compound	symmetry	system	method	remark	formation energy for E_F in the middle of the band gap [eV]
Ba4 O10 Ti3	Fmm2	Ho_Ba defect, Wyckoff 8c, x = 0, y = 0.07, z = 0, in the chemical potential limit that most favors the defect	r²SCAN with HSE06 band edges	further charges may be stable	-0.69